oxygen vacancy near the SiO2/Si(001) interface, 0.5 Å into the amorphous SiO2 from interface 1 by DFT (r2SCAN) (remark: one site in one model; one charge is only metastable; the same calculation in HSE06 missed its lab check) -> transition level above valence band of Si (+2/+1) -0.08 eV, transition level above valence band of Si (+2/0) -1.26 eV, transition level above valence band of Si (+1/0) -2.44 eV
interstitial H atom near the interface of a HfSiO4 layer on Si(001), 6.8 Å into the amorphous HfSiO4 from interface 1, the upper (001) face of Si against HfSiO4, bonded to 1 O at charge +1, bonded to 1 Hf at charge -1 by hybrid DFT (HSE06) (remark: one site in one model; this method missed its lab check) -> transition level above valence band of Si (+1/-1) 0.92 eV, transition level below conduction band of Si (+1/-1) 0.20 eV, transition level above valence band of amorphous HfSiO4 (+1/-1) 3.86 eV, transition level below conduction band of amorphous HfSiO4 (+1/-1) 2.04 eV
S-decorated •Si≡Si_3 center in the near-interface region of a HfO2/Si(001) stack, 0.6 Å into the Si from interface 1, the upper (001) face of Si against HfO2 by HISS (remark: one site in one model; one charge is only metastable; a lower structure may be missing; the passivant also bonds to other atoms; the defect moves or rebonds away from this site; a nearby site is lower; a lower state of another sort isn't counted; its depth differs with its charge; the same calculation in HSE06 missed its lab check) -> transition level above valence band of Si (0/-1) 1.57 eV
W replacing Si near the interface of Si4O5N2 on Si(001), 1.4 Å into the amorphous Si4O5N2 from interface 2, at a site bonded to 1 N + 3 O by HISS (remark: one site in one model; the same calculation in HSE06 missed its lab check) -> transition level above valence band of Si (+1/0) 0.86 eV
an N vacancy with added Cl near the interface of Si3N4 on Si(001), 0.1 Å into the Si from interface 1 by hybrid DFT (HSE06) (remark: one site in one model; a metastable level; this method missed its lab check) -> transition level above valence band of Si (+2/+1) 0.24 eV
a Si vacancy near the interface of Si2N2O on Si(001), 9.0 Å into the Si from interface 2, at a site bonded to 4 Si by hybrid DFT (HSE06) (remark: one site in one model; the defect moves or rebonds away from this site; a broken-symmetry spin state; this method missed its lab check) -> transition level above valence band of Si (0/-1) 0.63 eV, transition level below conduction band of Si (0/-1) 0.50 eV, transition level above valence band of amorphous Si2N2O (0/-1) 2.44 eV, transition level below conduction band of amorphous Si2N2O (0/-1) 2.57 eV
interstitial H near the interface of Hf0.5Zr0.5O2/SiO2 on Si(001), 3.1 Å into the amorphous Hf0.5Zr0.5O2 from interface 2, the first interface of SiO2 with Hf0.5Zr0.5O2, bonded to 1 O at charge +1, bonded to 2 Hf + 1 Zr at charge -1 by hybrid DFT (HSE06) (remark: one site in one model; one charge is only metastable; the glass itself may hold the carrier; this method missed its lab check) -> transition level above valence band of Si (+1/-1) 1.14 eV, transition level below conduction band of Si (+1/-1) -0.02 eV, transition level above valence band of amorphous SiO2 (+1/-1) 4.62 eV, transition level below conduction band of amorphous SiO2 (+1/-1) 2.85 eV, transition level above valence band of amorphous Hf0.5Zr0.5O2 (+1/-1) 4.29 eV, transition level below conduction band of amorphous Hf0.5Zr0.5O2 (+1/-1) 1.02 eV
Sb-for-Si substitution at the (Si2O)≡Si• dangling-bond site near Al2O3 on Si(001), 0.6 Å into the Si from interface 2, the lower (001) face of Si against Al2O3 by HISS (remark: one site in one model; the same calculation in HSE06 missed its lab check) -> transition level above valence band of Si (0/-1) 0.43 eV, transition level above valence band of Si (-1/-2) 1.38 eV